Simulation summary

Compound  Case  Functional  Remark  O 1s XPS binding energy shift (initial-state approximation) referenced to the mean of all O sites in the defect-free film [eV]  Initial-state oxygen 1s core-electron binding energy minus that of the same atom without the defect [eV]
a-GaZnO (Ga:Zn = 1:1)  O atom (bonded to 1 Ga and 2 Zn; 3.28 Å from the defect) at interstitial H (charge -1; as a hydroxyl; nearest metals Zn at 2.5 Å, Ga at 2.5 Å, Zn at 2.5 Å, Ga at 2.6 Å and Ga at 3.0 Å)  r2SCAN  not checked against measurements; a learned potential made the glass; metals trap two of the electrons; includes a lasting rearrangement of the glass; without the cell's charged background, about 0.2 eV higher per unit of positive charge; with the core hole its sign may differ  -0.29  0.18
a-InGaZnO (In:Ga:Zn = 1:3:6)  O atom (neighbours Ga at 1.95 Å (which has 5 O), In at 2.10 Å (5 O), Zn at 2.13 Å (4 O), Zn at 2.13 Å (4 O); 3.1 Å from the defect) at an O vacancy holding one H (charge +1; as H on metal; the missing O was bonded to 3 In and 1 Zn; nearest metals In at 2.2 Å, In at 2.5 Å, Zn at 2.5 Å, In at 2.5 Å and In at 3.0 Å)  r2SCAN  not checked against measurements; a learned potential made the glass; without the cell's charged background, about 0.2 eV higher per unit of positive charge; with the core hole its sign may differ  0.50  0.35
amorphous Ga-Zn oxide (Ga:Zn = 1:2)  O atom (bonded to 1 Ga and 3 Zn; 3.32 Å from the defect) at interstitial H (charge -1; as a hydroxyl; nearest metals Ga at 2.3 Å, Zn at 2.4 Å, Zn at 2.6 Å, Zn at 2.7 Å and Zn at 3.0 Å)  r2SCAN  not checked against measurements; a learned potential made the glass; metals trap two of the electrons, and in HSE06 such forms are almost never as stable as charge +1; includes a lasting rearrangement of the glass; without the cell's charged background, about 0.2 eV higher per unit of positive charge; with the core hole its sign may differ  -0.05  0.18
a-InGaZnO4 obtained at a quenching rate of 270 K ps⁻¹  O atom (bonded to 3 In and 1 Zn; 3.85 Å from the defect) at an O vacancy with one H 4.6 Å away (charge +1; as H on metal; the missing O was bonded to 1 In and 3 Zn; the metals nearest to the vacant site are Zn at 1.9 Å, Zn at 2.3 Å, In at 2.6 Å, Zn at 2.9 Å and Ga at 3.2 Å)  r2SCAN  not checked against measurements; a learned potential made the glass; includes a lasting rearrangement of the glass; without the cell's charged background, about 0.2 eV higher per unit of positive charge; with the core hole its sign may differ  -0.21  -0.64
a-InGaO (In:Ga = 1:5)  O atom (bonded to 2 In and 1 Ga; 3.80 Å from the defect) at an O vacancy with one H 4.1 Å away (charge +1; as H on metal; the missing O was bonded to 3 Ga; the metals nearest to the vacant site are Ga at 2.2 Å, Ga at 2.6 Å, Ga at 2.9 Å, Ga at 3.1 Å and Ga at 3.1 Å)  r2SCAN  not checked against measurements; a learned potential made the glass; without the cell's charged background, about 0.2 eV higher per unit of positive charge; with the core hole its sign may differ  -0.12  -0.11
a-InZnO (In:Zn = 1:1)  O atom (bonded to 1 In and 3 Zn; 3.08 Å from the defect) at an O vacancy holding one H (charge -1; as H on metal; the missing O was bonded to 1 In and 2 Zn; nearest metals Zn at 1.8 Å, In at 2.4 Å, Zn at 2.4 Å, In at 3.4 Å and Zn at 3.7 Å)  r2SCAN  not checked against measurements; a learned potential made the glass; it may ionize in a larger cell; metals trap two of the electrons, and in HSE06 such forms are almost never as stable as charge +1; without the cell's charged background, about 0.2 eV higher per unit of positive charge; with the core hole its sign may differ  -0.33  0.03
a-InGaZnO (In:Ga:Zn = 2:3:1)  O atom (bonded to 2 In and 1 Ga; 2.97 Å from the defect) at an O vacancy holding one H (charge -1; as H on metal; the missing O was bonded to 2 In and 2 Ga; nearest metals Ga at 1.8 Å, In at 2.4 Å, Ga at 2.5 Å, In at 3.1 Å and In at 3.3 Å)  r2SCAN  not checked against measurements; a learned potential made the glass; it may ionize in a larger cell; metals trap two of the electrons, and in HSE06 such forms are almost never as stable as charge +1; without the cell's charged background, about 0.2 eV higher per unit of positive charge; with the core hole its sign may differ  0.06  -0.24
a-InZnO (In:Zn = 1:3)  O atom (bonded to 1 In and 3 Zn; 2.94 Å from the defect) at an O vacancy with one H 3.4 Å away (charge -1; as H on metal; the missing O was bonded to 3 In and 1 Zn; the metals nearest to the vacant site are In at 1.7 Å, Zn at 2.0 Å, Zn at 2.2 Å, Zn at 2.7 Å and Zn at 3.0 Å)  r2SCAN  not checked against measurements; a learned potential made the glass; it may ionize in a larger cell; metals trap two of the electrons, and in HSE06 such forms are almost never as stable as charge +1; without the cell's charged background, about 0.2 eV higher per unit of positive charge; with the core hole its sign may differ  -0.11  -0.13
a-InZnO (In:Zn = 1:2)  O atom (bonded to 2 In and 2 Zn; 3.63 Å from the defect) at an O vacancy (charge +2; the missing O was bonded to 4 Zn; nearest metals Zn at 2.0 Å, Zn at 2.4 Å, Zn at 2.8 Å, Zn at 2.8 Å and Zn at 3.1 Å)  r2SCAN  not checked against measurements; a learned potential made the glass; includes a lasting rearrangement of the glass; without the cell's charged background, about 0.2 eV higher per unit of positive charge; with the core hole its sign may differ  0.36  0.25
a-InGaZnO (In:Ga:Zn = 1:1:4)  O atom (bonded to 2 Ga and 1 Zn; 3.35 Å from the defect) at an O vacancy holding one H (charge -1; as H on metal; the missing O was bonded to 1 Ga and 2 Zn; nearest metals Ga at 1.6 Å, Zn at 1.7 Å, Zn at 2.3 Å, Zn at 3.1 Å and Zn at 3.2 Å)  r2SCAN  not checked against measurements; a learned potential made the glass; metals trap two of the electrons, and in HSE06 such forms are almost never as stable as charge +1; without the cell's charged background, about 0.2 eV higher per unit of positive charge; with the core hole its sign may differ  0.14  -0.20
amorphous Ga2O3  O atom (bonded to 3 Ga; 3.22 Å from the defect) at an O vacancy (charge +2; the missing O was bonded to 3 Ga; nearest metals Ga at 1.9 Å, Ga at 2.2 Å, Ga at 2.9 Å, Ga at 3.0 Å and Ga at 3.2 Å)  r2SCAN  not checked against measurements; a learned potential made the glass; includes a lasting rearrangement of the glass; without the cell's charged background, about 0.2 eV higher per unit of positive charge; with the core hole its sign may differ  0.84  0.12
a-InGaZnO (In:Ga:Zn = 3:2:1)  O atom (bonded to 3 In and 1 Zn; 3.37 Å from the defect) at an O vacancy holding one H (charge +1; as H on metal; the missing O was bonded to 1 In, 1 Ga and 2 Zn; nearest metals Ga at 1.9 Å, Zn at 2.3 Å, In at 2.5 Å, Zn at 2.6 Å and Ga at 3.2 Å)  r2SCAN  not checked against measurements; a learned potential made the glass; includes a lasting rearrangement of the glass; without the cell's charged background, about 0.2 eV higher per unit of positive charge; with the core hole its sign may differ  -0.14  0.15
a-InGaZnO (In:Ga:Zn = 2:1:2)  O atom (bonded to 3 In; 2.56 Å from the defect) at interstitial H (charge -1; as H on metal; nearest metals Zn at 1.7 Å, Zn at 1.7 Å, In at 3.2 Å, In at 3.2 Å and Zn at 3.5 Å)  r2SCAN  not checked against measurements; a learned potential made the glass; usually not the lowest form at this charge; without the cell's charged background, about 0.2 eV higher per unit of positive charge; with the core hole its sign may differ  -0.41  -0.04
amorphous In-Ga-Zn oxide (In:Ga:Zn = 1:4:1)  O atom (neighbours Ga at 1.87 Å (which has 5 O), Ga at 1.89 Å (5 O), In at 2.14 Å (6 O); 2.59 Å from the defect) at an O vacancy holding one H (charge -1; as H on metal; the missing O was bonded to 2 Ga; nearest metals Ga at 1.9 Å, Ga at 2.3 Å, Zn at 2.6 Å, Ga at 2.9 Å and Zn at 3.0 Å)  r2SCAN  not checked against measurements; a learned potential made the glass; metals trap two of the electrons, and in HSE06 such forms are almost never as stable as charge +1; without the cell's charged background, about 0.2 eV higher per unit of positive charge; with the core hole its sign may differ  -0.51  -1.07
a-InGaO (In:Ga = 1:2)  O atom (bonded to 2 In and 1 Ga; 3.07 Å from the defect) at interstitial H (charge +1; as a hydroxyl; nearest metals Ga at 2.2 Å, Ga at 2.4 Å, Ga at 2.7 Å, Ga at 2.7 Å and Ga at 2.8 Å)  r2SCAN  not checked against measurements; a learned potential made the glass; includes a lasting rearrangement of the glass; without the cell's charged background, about 0.2 eV higher per unit of positive charge; with the core hole its sign may differ  -0.18  -0.01
a-InGaZnO (In:Ga:Zn = 2:1:3)  O atom (bonded to 1 In, 1 Ga and 2 Zn; 2.85 Å from the defect) at an O vacancy holding two H (charge 0; as two H on metals; the missing O was bonded to 2 In and 2 Zn; nearest metals In at 2.2 Å, In at 2.2 Å, Zn at 2.4 Å, Zn at 3.1 Å and Zn at 3.1 Å)  r2SCAN  not checked against measurements; a learned potential made the glass; with the core hole its sign may differ  0.44  -0.11